First-principles data

pair of neutral Se and Re atoms in vacuum, lowest electronic state found, relative to the separate atoms by scalar-relativistic r²SCAN (remark: not checked against measurements; lacks spin-orbit coupling, which matters here) → interatomic potential energy U(r) at r = 1.6 Å 9.158 eV, interatomic potential energy U(r) at r = 1.8 Å 0.696 eV, interatomic potential energy U(r) at r = 2 Å -2.784 eV, interatomic potential energy U(r) at r = 2.2 Å -3.806 eV
dissociative ionisation of gas-phase C2F4 by electron impact, giving CF2⁺, neutral CF2 and 2 outgoing electrons, parent molecule: tetrafluoroethylene by CCSD(T)//ωB97X-D3(BJ) → thermochemical onset at 0 K 14.22 eV